Simulation summary

## caesium hexafluorozirconate [#164]
HSE results
theoretical minimum direct band gap: 9.27 eV
crystal density: 4.23 g/cc
energy above the lowest-energy combination of other phases: -40 meV atom⁻¹

## Li2Pd(CO3)2 [P-1]
HSE results
theoretical minimum direct band gap: 3.98 eV
crystal density: 3.16 g/cc
energy above the lowest-energy combination of other phases: -4 meV atom⁻¹

## TlBa2BiO6 [#148]
r²SCAN results
theoretical minimum direct band gap: 0.33 eV

## TaO2I [#63]
HSE results
theoretical minimum direct band gap: 1.89 eV

## Cs2Ba3I8 [#166]
GGA-PBE results
theoretical minimum direct band gap: 3.79 eV

## T-La2CuO4 [I4/mmm]
HSE results
theoretical minimum direct band gap: 3.16 eV
crystal density: 7.16 g/cc
lab value: La2CuO4 (Cmce): density = 7.03 g/cm³ (single crystal, annealed in N2)

## Ga2HfS4 [#194]
HSE results
theoretical minimum direct band gap: 2.35 eV

## Ba2MgF6 [I4/mmm]
r2SCAN0 results
theoretical minimum direct band gap: 10.26 eV
crystal density: 5.22 g/cc
energy above the lowest-energy combination of other phases: 9 meV atom⁻¹

## LiAuO2 [#98]
HSE results
theoretical minimum direct band gap: 3.24 eV

## CO2 [R-3c]
HSE results
theoretical minimum direct band gap: 7.83 eV

## Li2Be(CO3)2 [#1]
HSE results
theoretical minimum direct band gap: 6.91 eV
crystal density: 2.23 g/cc

## Mg2SbN3 [P42/mnm]
r2SCANh results
theoretical minimum direct band gap: 2.71 eV
crystal density: 4.21 g/cc

## BaAg2S2 [#164]
HSE results
theoretical minimum direct band gap: 1.96 eV
crystal density: 5.72 g/cc
energy above the lowest-energy combination of other phases: 25 meV atom⁻¹

## Rb2NaAu3Bi2 [P21/m]
HSE results
theoretical minimum direct band gap: 1.00 eV

## BeHfO3 [#167]
HSE results
theoretical minimum direct band gap: 6.78 eV

## Pt2GaI5Cl2 [#80]
HSE results
theoretical minimum direct band gap: 1.91 eV

## Mg4TiGe3O12 [R3]
HSE results
theoretical minimum direct band gap: 5.24 eV
crystal density: 4.70 g/cc
energy above the lowest-energy combination of other phases: 27 meV atom⁻¹

## Ta2NbO6 [#71]
r2SCAN+D4 results
theoretical minimum direct band gap: 1.34 eV

## CsNdTe2 [#166]
HSE results
remark: 4f levels left out
theoretical minimum direct band gap: 2.60 eV

## Rb2CuAuBr6 [#139]
HSEsol results
theoretical minimum direct band gap: 1.22 eV
bandgap calculated with spin–orbit coupling (SOC): 1.22 eV
crystal density: 4.88 g/cc
energy above the lowest-energy combination of other phases: 8 meV atom⁻¹

## LiScSi2O6 [C2/c]
r²SCAN results
theoretical minimum direct band gap: 5.75 eV

## CuReO4 [I-4]
HSE results
theoretical minimum direct band gap: 2.76 eV

## Rb2KScF6 [#146]
r²SCAN results
theoretical minimum direct band gap: 7.38 eV

## gold(II) fluoride [#12]
HSE results
theoretical minimum direct band gap: 2.35 eV
crystal density: 6.82 g/cc

## AgPS3 [#12]
HSEsol results
theoretical minimum direct band gap: 2.69 eV
crystal density: 3.64 g/cc
energy above the lowest-energy combination of other phases: 3 meV atom⁻¹

## ReAsBr [#216]
HSE results
theoretical minimum direct band gap: 1.24 eV

## Na4CoO4 [#114]
r2SCANh results
theoretical minimum direct band gap: 2.67 eV
crystal density: 3.11 g/cc
lab value: Na4CoO4 (triclinic, P-1): density = 2.87 g/cm³ (directly measured, not X-ray density)

## PtBrCl [#2]
HSE results
theoretical minimum direct band gap: 2.68 eV

## galena (lead sulphide) [#225]
r²SCAN results
theoretical minimum direct band gap: 0.69 eV
lab value: smallest direct gap = 0.41 eV (rocksalt, 300 K)

## Cs2PdH2 [#139]
HSE results
theoretical minimum direct band gap: 2.09 eV

## AgScSe2 [#19]
HSE results
theoretical minimum direct band gap: 1.60 eV

## chromium(IV) fluoride [#80]
r2SCAN+U results
theoretical minimum direct band gap: 1.11 eV